crystal & space group & system & theory & remark & result \\
\hline
Sr$_{2}$MoAlO$_{6}$ & Fm$\bar{3}$m, cubic & - & PBEsol+DMFT & - & largest persistent d-electron local moment in the paramagnet 0.634 μB; maximum equal-time d-shell moment 1.663 μB \\
ZrNbAlC & P6$_{3}$mc, hexagonal & Ta atom occupying a Nb lattice site, 1/8 substitution & PBEsol+DMFT & - & largest persistent d-electron local moment in the paramagnet 0.057 μB; maximum equal-time d-shell moment 1.691 μB \\
Y$_{2}$NiAs$_{2}$ & P6$_{3}$/mmc, hexagonal & (11$\bar{2}$0) surface plane, 4.0 Å thick & PBEsol+DMFT & - & largest persistent d-electron local moment in the paramagnet 0.027 μB; maximum equal-time d-shell moment 0.951 μB \\
Rb$_{2}$CdNiF$_{6}$ & Fm$\bar{3}$m, cubic & Cu atom occupying a Ni lattice site, 1/4 substitution & PBEsol+DMFT & not the ground state & largest persistent d-electron local moment in the paramagnet 1.928 μB; maximum equal-time d-shell moment 1.946 μB \\
Ni$_{2}$AgIn$_{2}$ & - & (0001) surface slab, thickness: approx. 10 Å, indexing: ordered cell & PBEsol+DMFT & - & largest persistent d-electron local moment in the paramagnet 0.072 μB; maximum equal-time d-shell moment 0.958 μB; quasiparticle mass renormalization 1.261 \\
L12 CoPt$_{3}$ & - & Zn atom occupying a Co lattice site, 1/8 substitution & PBEsol+DMFT & - & largest persistent d-electron local moment in the paramagnet 1.733 μB; maximum equal-time d-shell moment 1.963 μB \\
YRu2GeSi & - & (100) film, about 8 Å thick & PBEsol+DMFT & - & largest persistent d-electron local moment in the paramagnet 0.159 μB; maximum equal-time d-shell moment 1.468 μB; quasiparticle mass renormalization 1.125 \\
Ni$_{5}$O$_{8}$ & C2/m, monoclinic & - & PBEsol+DMFT & not the ground state & largest persistent d-electron local moment in the paramagnet 1.810 μB; maximum equal-time d-shell moment 1.887 μB \\
half-Heusler ScNiBi & - & - & PBEsol+DMFT & - & largest persistent d-electron local moment in the paramagnet 0.020 μB; maximum equal-time d-shell moment 0.941 μB \\
L12 ZrRh$_{3}$ & - & - & PBEsol+DMFT & - & largest persistent d-electron local moment in the paramagnet 0.051 μB; maximum equal-time d-shell moment 1.248 μB \\
FePd$_{6}$Au$_{5}$ & Cmmm, orthorhombic & (010) surface plane, 6.0 Å thick & PBEsol+DMFT & - & largest persistent d-electron local moment in the paramagnet 3.159 μB; maximum equal-time d-shell moment 3.243 μB \\
Cs2NiCl5 & I4mm & (100) surface, 10.8 Å film & PBEsol+DMFT & - & largest persistent d-electron local moment in the paramagnet 1.056 μB; maximum equal-time d-shell moment 1.395 μB \\
ZrMnGa$_{5}$ & P4/mmm, tetragonal & - & PBEsol+DMFT & - & largest persistent d-electron local moment in the paramagnet 1.655 μB; maximum equal-time d-shell moment 2.426 μB \\
Fe$_{3}$Al & Fm$\bar{3}$m, cubic & Ga atom occupying an Al lattice site, 1/8 substitution & PBEsol+DMFT & - & largest persistent d-electron local moment in the paramagnet 2.302 μB; maximum equal-time d-shell moment 2.601 μB \\
VAu3 & P63/mmc & (0001) surface, 4.6 Å film & PBEsol+DMFT & not the ground state & largest persistent d-electron local moment in the paramagnet 3.334 μB; maximum equal-time d-shell moment 3.472 μB \\
Pt7Ni5 & P2/m & neutral Pt vacancy (next to 5 Ni and 7 Pt), 24-atom cell & PBEsol+DMFT & - & largest persistent d-electron local moment in the paramagnet 0.432 μB; maximum equal-time d-shell moment 1.073 μB \\
Mg2MnSe3 & Imm2 & (100) surface, 6.3 Å film & PBEsol+DMFT & not the ground state & largest persistent d-electron local moment in the paramagnet 4.831 μB; maximum equal-time d-shell moment 4.849 μB \\
FeOs3In12 & Amm2 & - & PBEsol+DMFT & - & largest persistent d-electron local moment in the paramagnet 0.126 μB; maximum equal-time d-shell moment 1.773 μB \\
Fe$_{13}$Si$_{3}$ & Pm$\bar{3}$m, cubic & Os atom occupying a Fe lattice site (site 3 of 4), 1/26 substitution & PBEsol+DMFT & - & largest persistent d-electron local moment in the paramagnet 2.208 μB; maximum equal-time d-shell moment 2.526 μB \\
PdCu4Sb & F-43m & Co substituting for Cu, 1 in 16 & PBEsol+DMFT & - & largest persistent d-electron local moment in the paramagnet 1.075 μB; maximum equal-time d-shell moment 1.631 μB \\
Fe3Ge & Pm-3m & Sn substituting for Fe, 16.7% Sn & PBEsol+DMFT & - & largest persistent d-electron local moment in the paramagnet 2.356 μB; maximum equal-time d-shell moment 2.600 μB \\
IrMoO$_{5}$ & Amm2, orthorhombic & Al atom occupying an Ir lattice site, 1/4 substitution & PBEsol+DMFT & - & largest persistent d-electron local moment in the paramagnet 0.077 μB; maximum equal-time d-shell moment 1.576 μB \\
CaCo$_{2}$Sb$_{2}$ & I4/mmm, tetragonal & (100) surface plane, 8.5 Å thick & PBEsol+DMFT & - & largest persistent d-electron local moment in the paramagnet 1.102 μB; maximum equal-time d-shell moment 1.615 μB; quasiparticle mass renormalization 2.462 \\
monoclinic NiWO$_{4}$ & - & - & PBEsol+DMFT & not the ground state & largest persistent d-electron local moment in the paramagnet 1.814 μB; maximum equal-time d-shell moment 1.871 μB \\